r2SCAN predicts that cubic WFeSi [F-43m, no. 216] has a volumetric mass density of 10.62 g/cm^3, a formation energy with respect to competing phases of 97 meV per atom and a cohesive energy (E_coh) of 5.93 eV/atom. Boltzmann equation in r2SCAN+rVV10, with Zr's mass set to 47.9 predicts that Ru2ZrSn [Fm-3m] (temperature: 300, mass of: Zr, mass: 47.9) has a r²SCAN BTE mode-averaged phonon linewidth normalized by frequency at 300 K with mass substitution on one element of 0.30 %, a coherence fraction κC/(κP + κC) at 300 K from r2SCAN BTE calculations with one element's mass modified of 0.54 %, a four-phonon scattering fraction for heat-carrying modes at 300 K from the Boltzmann transport equation with r2SCAN and an altered atomic mass for one element of 4.8 % and a phonon MFP at 50% κL accumulation at 300 K from the r2SCAN BTE with the atomic mass of one element modified of 58.4 nm. r2SCAN+U gives monoclinic LiFe2F7 [P21/c, no. 14] a magnetic moment of 0.00 μ_B/atom. r2SCAN gives orthorhombic RbGdHf2O6 [Cmc21, no. 36] a cell volume per atom of 13.8 A^3/atom.